Formula  System  Functional  Remark  O–Ga bond length [Å]  O–Zn bond length [Å]  O–In bond length [Å]  Substrate–adsorbate bond distance d(O–Hf) [Å]
bare amorphous InGaZnO4  surface O atom (bonded to Ga, Zn and In, and to Hf of the adsorbate; 1.7 Å below the adsorbate-free surface's top heavy atom) beside intact adsorbed Hf(NMe2)4, coverage 0.86 per nm²  r2SCAN+rVV10  one small patch, and a learned potential made the glass; partly dissociated, with a bond stretched by over 18%  1.95  1.99  2.27  2.27